Compound & Symmetry & Case & Theory & Remark & Conduction-band effective mass [mₑ] \\
\hline
Ba2Sr2SO3 & I4/mmm & - & r2SCAN & - & 0.49 \\
HfGeN2O & Cc & - & LDA & doubtful & 0.70 \\
orthorhombic ordered InTe0.25S0.75 & Fmm2 & - & r2SCAN & doubtful: the gap is so narrow that the bands may be inverted & 0.39 \\
trigonal SrPtTeO6 & P312 & - & HSE06 & - & 2.46 \\
trigonal ordered AlAs0.25Sb0.75 & P3m1 & - & PBEsol+D3(BJ) & doubtful: the gap is so narrow that the bands may be inverted & 0.11 \\
trigonal ordered GaTe0.5S0.5 & P-3m1 & 2D sheet, thickness 1 layer & TM & - & 0.22 \\
rhombohedral Na4InRh3Se8 & R-3m & - & TPSS & - & 0.32 \\
tetragonal Cs2Cd2Br5Cl & I4/mmm & - & r2SCAN & - & 0.20 \\
trigonal CaBi2O6 & P-31m & - & r2SCAN & - & 0.37 \\
Cs2KRbTe2Se4 & Cm & - & PBEsol & doubtful & 0.68 \\
monoclinic HfSSe & C2/m & - & LDA & - & 0.51 \\
monoclinic CdInGaSe2Te2 & C2 & - & r2SCAN & - & 0.15 \\
Cs2TeCl4Br2 & I4/mmm & - & PBEsol & - & 0.52 \\
Sc3BiSeS5 & P21/m & - & r2SCAN & - & 1.33 \\
hexagonal SnSSe & P6_3mc & - & LDA & - & 0.32 \\
InGaSTe & R3m & sheet, 1 layer & rVV10 & - & 0.16 \\